First-principles data

A zinc-on-gallium antisite adjacent to a zinc-on-gallium antisite in indium gallium zinc oxide (P2/m) (Ga and Zn ordered in rows, charge 0, spin 1, about C2h symmetry, nucleus: Zn with 5 O at 1.96 to 2.20 Å, 2.04 Å from the atom with the most spin, mean of 4 alike) was studied in HSE06 (remark: the isotropic part lacks core polarization), where its a_iso(⁶⁷Zn) equals -6.82 MHz and its ⁶⁷Zn anisotropic hyperfine constant b (A∥ = a + 2b) equals -0.35 MHz.
Within B3LYP-D4/C-PCM, aqueous-phase Si(CH2SiH3)2F-CH2SiH3 (before any attack on the bond shown by the dash) is found to have a Si–C_LG distance (LG: leaving group) of 1.859 Å.
Within LAK + Landauer transport, NiAl (CsCl-type) Σ9[1-10](221) STGB with P on Ni sites (1.35 solute atoms per nm²) (remark: the same calculation in r2SCAN missed its lab check on pure metals' clean boundaries; a lower structure may exist; may not be converged) is found to have an excess specific resistance relative to the clean boundary of -0.030 fΩ m², an ASR (area-specific resistance) of 1.15 fΩ m², a 1 − T̄ (T̄ = mean electron transmission probability) of 54.8 % and a Landauer G/A of 0.4784 ×10¹⁵ S/m².
Within HSE06 + transition-state theory with a kT/h prefactor, a Si dangling bond (backed by two Si and one O) near the interface of SiO2 on Si(001) (model 3) (0.7 Å into the Si from interface 2, total charge 0, reaction: Si-H → bare Si + H in a nearby bond) (remark: one path at one site in one model; this method missed its lab check) is found to have a lg(kf/s⁻¹), ZPE-corrected, at 125 °C of -23.5, a lg(kf/s⁻¹), ZPE-corrected, at 400 °C of -8.4, a log10(k_rev/s⁻¹) with zero-point energy correction at 125 °C of 4.1 and a log10(k_rev/s⁻¹) with zero-point energy correction at 400 °C of 7.9.
An O atom (neighbours Ga at 1.86 Å (which has 4 O), Zn at 1.95 Å (5 O), Ga at 2.03 Å (4 O), Ga at 2.09 Å (5 O); 3.92 Å from the defect) at an O vacancy holding two H (charge 0; as two H on metals; the missing O was bonded to 3 Ga; nearest metals Ga at 1.9 Å, Ga at 2.0 Å, Ga at 2.4 Å, Ga at 3.3 Å and Ga at 3.4 Å) in amorphous Ga-Zn oxide (Ga:Zn = 2:1) was studied in LAK on r2SCAN geometries (remark: such values missed their lab check; a learned potential made the glass; the sign means little, as η is near 1), where its electric quadrupole coupling constant C_Q of the O-17 nucleus equals -2.02 MHz and its asymmetry ηQ of the quadrupole coupling tensor equals 0.91.
gaseous MnI2⁻ (quintet, anion of: manganese diiodide) was studied in ωB97X-D3(BJ), where its Hirshfeld charge q(Mn) equals -0.12 e, its Hirshfeld (stockholder) charge of each I atom equals -0.44 e, its unpaired spin population on manganese from Hirshfeld analysis equals 3.91 and its Hirshfeld spin population on each I atom equals 0.05.
An O atom (bonded to 2 In and 1 Ga at 1.85 to 2.05 Å) in amorphous indium gallium zinc oxide with an atomic ratio of In:Ga:Zn = 4:1:1 (defect-free, quenched sample 2) was studied in HSE06 on r2SCAN geometries (remark: such values missed their lab check; a learned potential made the glass), where its electric quadrupole coupling constant C_Q of the O-17 nucleus equals 4.74 MHz.
BaTiO3 in its perovskite form ((110) film at +2% biaxial strain, space group Cm, pseudocubic axes a ≤ b) was studied in PBEsol (remark: the same calculation in r2SCAN+rVV10 missed its lab check; the cell is polar, so this may be a frozen ferroelectric's response; r2SCAN+rVV10 missed a lab check of how strain shifts anatase's soft mode), where its a-axis soft-mode frequency equals 143 cm⁻¹, its soft-mode frequency along the b axis equals 143 cm⁻¹, its soft-mode frequency ωs in the c direction equals 143 cm⁻¹, its soft-mode share of the a-axis lattice permittivity equals 0.12, its relative contribution of the soft mode to the lattice dielectric constant along b equals 0.12 and its proportion of the ionic dielectric response along c arising from the soft phonon equals 0.13.
the reaction Mo(PhEt)2* → Mo(cyclo[C(CHCH3)CHCHCHCHCH])(PhEt)* + H* on Mo(110) precovered with 9.1 NH per nm² (1.75 nm² cell, PhEt: ethylbenzene) was studied in RPBE//rev-vdW-DF2 (remark: the layer rearranges into a higher form than its reference, and a lower one may exist; any barrier to entering the layer is left out), where its transition-state energy referenced to the vapor-phase reactant equals 2.74 eV.
Within PBEsol, oxygen at the coincidence-lattice interface of molybdenum (110) with the nitrogen-terminated (111) face of TiN (one solute atom per 0.98 nm², matched at 14:13 surface cells, rotated by 0.8°, TiN strained by 0.2% and -2.7%) (remark: not checked against measurements; an idealized interface, with no sites tried inside the TiN) is found to have a lowest segregation energy, referenced to an interstitial site in bulk Mo (negative values favour segregation) of -1.92 eV.
Within TASK, an O vacancy near the interface of HfO2/SiO2 on the Si(001) substrate (0.5 Å into the amorphous SiO2 from interface 2, the first interface of SiO2 with HfO2, at a site bonded to 2 Hf + 1 Si) (remark: one site in one model; shallow levels aren't counted; the defect moves or rebonds away from this site) is found to have a most stable defect charge state with the Fermi energy at the top of the silicon valence band of 2 e and a most stable charge state for a Fermi level at the Si conduction-band edge of 0.00 e.
A Zn atom (bonded to 4 O at 1.89 to 2.44 Å) in amorphous indium gallium zinc oxide with an atomic ratio of In:Ga:Zn = 1:1:2 (defect-free, quenched sample 5) was studied in LAK on r2SCAN geometries (remark: such values missed their lab check; a learned potential made the glass), where its ⁶⁷Zn quadrupolar coupling constant C_Q equals 43.6 MHz.
Within HSE06 ΔSCF, a Si atom (bonded to 1 H at 1.50 Å, 2 O at 1.63 to 1.64 Å and 1 Ge at 2.43 Å; bonded to the added H; 0.4 Å into the amorphous SiO2 from the Si0.75Ge0.25/SiO2 interface at the channel's upper face) at interstitial H (charge -1; 1.4 Å into the amorphous SiO2 from the Si0.75Ge0.25/SiO2 interface at the channel's upper face) in a stack of HfO2/SiO2 on Si0.75Ge0.25(001) pseudomorphically strained to Si (remark: atoms' shifts narrowly missed their lab check; one small model of the interface; the alloy is an ordered stand-in; the frozen core made Si's shifts 12% too large in test molecules) is found to have a ΔEB(Si 2p) relative to the same atom in the defect-free system of -0.33 eV.
The reaction O-H* + Hf(OiPr)4 → O-Hf(OiPr)3* + iPrOH (Hf(OiPr)4 = tetraisopropoxohafnium) at a full inhibitor layer of bis(dimethylamino)dimethylsilane (bound by SiMe2(NMe2)2 + H* → SiC4H12N* + C2H7N; 2.1 per nm²) on amorphous SiO2 surface bearing 4.1 OH groups per nm² (1.45 nm² cell) was studied in optB88-vdW//r2SCAN+rVV10 (remark: not checked against measurements; one patch of a glass that a learned potential made; the separated products may be too high; the slab has a lower form), where its energy of the separated products relative to the separated reactants equals -0.56 eV.
the reaction CH3CH* → CH2CH* + H* on Si-terminated NiSi2(111) was studied in rev-vdW-DF2 (remark: this method missed its lab check), where its reaction barrier measured from the adsorbed reactant equals 0.62 eV.
A native oxygen interstitial adjacent to a hydrogen interstitial defect in ordered Hf0.5Zr0.5O2 (Pc) (polar orthorhombic phase, Hf and Zr in alternate (001) planes, charge 0, spin 1/2, about C1 symmetry, nucleus: Zr with 8 O at 2.08 to 2.25 Å, 2.23 Å from the atom with the most spin) was studied in r2SCAN on HSE06 geometries (remark: this charge is never the stable one), where its ⁹¹Zr quadrupole coupling constant CQ equals 24.2 MHz and its local spin population from Voronoi analysis equals -0.010 electrons.
Within r2SCAN, a vacancy of O next to a vacancy of O in α-Al2O3 (R-3c) (charge -2) (remark: leaves out electrons in basins with no nucleus) is found to have an average Bader charge of 2 Al atoms 1.2 Å from the defect center of 1.95 e, an average Bader charge of 2 O atoms 2.3 Å from the defect center of -1.69 e, an average Bader charge of 2 O atoms 2.5 Å from the defect center of -1.69 e, an average Bader charge of 2 Al atoms 2.7 Å from the defect center of 2.44 e, an average Bader charge of 2 O atoms 3.0 Å from the defect center of -1.66 e and an average Bader charge of 2 Al atoms 3.1 Å from the defect center of 1.28 e.
the reaction CH* → C* + H* on Si-terminated C49-TiSi2(021) (axes a < c < b) was studied in harmonic transition-state theory on RPBE//rev-vdW-DF2, where its log10 of the forward rate constant in s⁻¹ at 200 °C equals -2.3, its log10 of the forward rate constant in s⁻¹ at 300 °C equals 0.4, its log10 of the forward rate constant in s⁻¹ at 400 °C equals 2.3 and its log10 of the reverse rate constant in s⁻¹ at 300 °C, per site at unit coverages equals 2.3.
The etch step (*Si)2(*SiF)SiF + CF2(g) → (*Si)2SiF-CF2-*SiF (CF2 inserting into the Si-Si dimer bond) on Si(100)-(2×1), with one F on each dimer atom (1.18 nm² cell) was studied in r2SCAN+rVV10 (remark: so low a frequency is only rough), where its lower bound on the imaginary frequency of the transition state equals 125 cm⁻¹.
Within RPBE, W2CoB2 (Immm) (remark: not checked against measurements) is found to have a resistivity–mean free path product for transport along a, constant-λ approximation of 10.9 ×10⁻¹⁶ Ω m², a ρ₀λ product along b (constant mean free path approximation) of 8.87 ×10⁻¹⁶ Ω m², a c-axis ρ₀λ figure of merit in the constant-mean-free-path approximation of 15.4 ×10⁻¹⁶ Ω m² and a ρλ averaged over directions at constant λ of 11.1 ×10⁻¹⁶ Ω m².
The reaction Si2H5* + H* → SiH2* + SiH4(g) (elimination from an adsorbed fragment; the group's SiH3 leaves with the other site's H, and its Si atom bonds to that site) at the two atoms of one dimer (Ge-Si2H5 and Ge-H) on otherwise H-covered Si(001) with a (2×1) reconstruction (2.36 nm² cell) was studied in r2SCAN+rVV10, where its d_Si-Ge (new bond, final state) equals 2.34 Å.
dissociative ionization of gas-phase COF2 by electron impact to give CF2⁺ + O + 2e⁻ was studied in ωB97M-V//ωB97X-D3(BJ) (remark: not checked against measurements), where its 0 K thermochemical threshold energy equals 18.13 eV.
a polar o-phase (Pca21) ZrO2 (101) film with 4 layers of metal ions and vacuum on both sides (polar axis c, with 1 × (OH⁻ added on the positive face and H⁺ added on the negative face) per 37 Å² cell) was studied in one-shot HSE06 on r2SCAN+rVV10 orbitals and geometries (remark: not checked against measurements), where its surface energy per unit area (mean of both faces, relative to the crystal and free H2O at 0 K) equals 1.13 J/m², its formation energy relative to monoclinic P21/c bulk and gas-phase H2O at 0 K equals 714.6 meV per cation, its energy of the parent bulk crystal relative to the bulk monoclinic (P21/c) phase equals 62.4 meV per cation and its formation energy per pair of surface charges from the clean film and H2O (negative when energetically favoured) equals -2.283 eV.
Within TASK on r2SCAN geometries, bulk Ge (Fd-3m) containing As_Ge defects at a site fraction of 0.463% (2.0×10²⁰ cm⁻³) (periodic array of neutral dopants, at the undoped r2SCAN lattice, no spin-orbit coupling, conduction band edge taken at L) (remark: not checked against measurements) is found to have a doped-to-undoped band velocity ratio at the Fermi surface, corrected for supercell band folding of 0.97, a fraction of spectral weight remaining in the unfolded band at the Fermi surface (FS) of 91 %, an As character of the band at the Fermi surface of 2.3 % and a replaced-atom character of the undoped band at the Fermi surface of 0.5 %.